RPBE ΔSCF on r2SCAN+rVV10 geometries run on Mo(110), with half a layer of O in threefold hollows (2×1), surface Mo atom (bonded to 2 O and 10 Mo, and to O of the adsorbate; 1.1 Å below the adsorbate-free surface's top heavy atom) beside intact adsorbed tricarbonyl(1,3-cyclohexadiene)ruthenium, coverage 0.89 per nm² (remark: its lab check passed, but had no case like this; at best metastable, as a reacted form is lower) finished: core-level Mo 3d5/2 binding energy (from the Fermi level, calibrated to one measured line) = 228.31 eV, core-level Mo 3d5/2 binding-energy shift (relative to the substrate's own line) = 0.41 eV